{"formula": "SnAsSe3", "sg": "P63mc", "xc": "HSE06+D3(BJ)", "remark": "doubtful: it includes the strain energy of another functional's geometry", "energy of formation [eV/atom]": -0.2}
{"formula": "NiRhAl4", "sg": "P4/mmm", "xc": "PBEsol", "volume [Å³/atom]": 16}
{"formula": "TaMoS2Se2", "sg": "P3m1", "xc": "HISS", "density of states within about 0.4 eV of the Fermi level [states/eV per atom]": 0.282}
{"formula": "TaTi4C5", "sg": "I4/m", "case": "neutral Vac_C (next to 1 Ta and 5 Ti), vs. pure elements, 30 atoms/cell", "xc": "r2SCAN", "defect formation energy [eV]": 0.9}
{"formula": "Sc4IrCu2Zn", "sg": "R-3m", "case": "neutral Vac_Sc (8-fold site), vs. pure elements, 32 atoms/cell", "xc": "r²SCAN+SOC", "remark": "doubtful: it includes the strain energy of another functional's geometry", "defect formation energy [eV]": 2.8}
{"formula": "NbMo6(0001)", "sg": "R-3m", "case": "12.7 Å thin film", "xc": "TASK", "density of states within about 0.2 eV of the Fermi level [states/eV per atom]": 0.830}
{"formula": "ScHfIrRh", "sg": "F-43m", "case": "Ni substituting for Rh, 1 in 8", "xc": "r2SCAN", "lattice constant a [Å]": 6.466, "mean distance from the doped site to its 8 nearest neighbours [Å]": 2.777, "change in volume per atom [%]": -0.368}
{"formula": "AuGaS2(11-20)", "sg": "R-3m", "case": "3.6 Å thin film", "xc": "optB88-vdW", "electron affinity [eV]": 4.2}
{"formula": "ordered In0.5Ga0.5Se", "sg": "C2/m", "case": "two-dimensional (2D) nanosheet, 1-layer", "xc": "rev-vdW-DF2", "hole mass (harmonic mean over directions) [m_e]": 2.586}
{"formula": "MgAuZn2(100)", "sg": "I4/mmm", "case": "4.0 Å thin film", "xc": "r2SCAN", "remark": "doubtful", "density of states within about 0.2 eV of the Fermi level [states/eV per atom]": 0.324}
{"formula": "TiNbO4", "sg": "Pmma", "xc": "r²SCAN+D3(BJ)", "density of states within about 0.4 eV of the Fermi level [states/eV per atom]": 0.331, "spin polarisation near the Fermi level [%]": 73.08, "largest spin moment on one atom [μB]": 0.323}
{"formula": "Sr2Cu3Ga4Ge", "sg": "P-4m2", "xc": "HSE06", "energy of formation [eV/atom]": -0.3}